Task: estimate the phonons alone in r2SCAN, at 300 K result for Ta$_3$NbV$_6$Ge$_2$ (space group P3m1).
Answer: electron MFP at 300 K 1.4 nm

Task: estimate the phonons alone in PBEsol, at 300 K result for Zr$_2$NbBeB$_5$ (space group P3m1).
Answer: electron MFP at 300 K 41.0 nm

Task: estimate the phonons alone in PBEsol, at 300 K result for V4C3 (space group R-3m).
Answer: electron MFP at 300 K 5.7 nm

Task: estimate the phonons alone in r2SCAN, at 300 K result for CaAg$_6$ (space group I4/mmm).
Answer: electron MFP at 300 K 20.1 nm

Task: estimate the phonons alone in PBEsol, at 300 K result for Ti$_5$HgB$_8$ (space group P-6m2).
Answer: electron MFP at 300 K 23.3 nm

Q: What does phonons alone in PBEsol, at 300 K give for Y$_3$C$_2$ (space group P-3m1)?
A: The electron MFP at 300 K is 7.1 nm.

Q: What does phonons alone in PBEsol, at 300 K give for CoNi$_3$Si$_8$ (space group C2/m)?
A: The electron MFP at 300 K is 23.2 nm.

Q: What does phonons alone in r2SCAN, at 300 K give for Sc$_2$InN (space group P6$_3$/mmc)?
A: The electron MFP at 300 K is 6.6 nm.

Task: estimate the phonons alone in PBEsol, at 300 K result for YCo2Si2 (space group I4/mmm).
Answer: electron MFP at 300 K 11.0 nm

Q: What does phonons alone in r2SCAN, at 300 K give for CaMgAg$_5$ (space group I-4m2)?
A: The electron MFP at 300 K is 19.5 nm.

Q: What does phonons alone in PBEsol, at 300 K give for ScMg$_9$N$_2$ (space group R3m)?
A: The electron MFP at 300 K is 16.7 nm.

Q: What does phonons alone in PBEsol, at 300 K give for Ru$_4$RhPdAg$_6$Zn$_3$Ge$_2$Si (space group P4mm)?
A: The electron MFP at 300 K is 16.5 nm.

Q: What does phonons alone in PBEsol, at 300 K give for YSnSi (space group Cmcm)?
A: The electron MFP at 300 K is 9.9 nm.

Task: estimate the phonons alone in PBEsol, at 300 K result for Ca$_2$Mg$_2$Cu$_6$Zn$_9$ (space group R-3m).
Answer: electron MFP at 300 K 11.3 nm

Q: What does the Boltzmann equation for a metal (on r2SCAN's electron-phonon coupling, with PBEsol's spin-orbit correction) give for Zr$_4$Mo$_3$Re$_3$Tc$_2$ (space group R-3m)?
A: The electron MFP at 300 K is 1.8 nm, the resistivity due to electron-phonon scattering at 300 K is 76.64 μΩ·cm, the r2SCAN resistivity of a square wire of width 8 nm at 300 K, including any spin-orbit correction is 79.4 μΩ·cm, the Drude relaxation time at 300 K (r2SCAN, with any spin-orbit correction) is 4.9 fs, the resistivity anisotropy ρ$_{max}$/ρ$_{min}$ (r2SCAN, with any spin-orbit correction) is 1.49 and the electrical resistivity due to phonon scattering at 300 K in the direction of highest conductivity (r²SCAN plus any spin-orbit coupling correction) is 68.21 μΩ·cm.

Task: estimate the phonons alone in PBEsol, at 300 K result for Ti$_2$SiN (space group P6$_3$/mmc).
Answer: electron MFP at 300 K 11.5 nm

Q: What does phonons alone in PBEsol, at 300 K give for AgTe5 (space group Cmcm)?
A: The electron MFP at 300 K is 4.2 nm.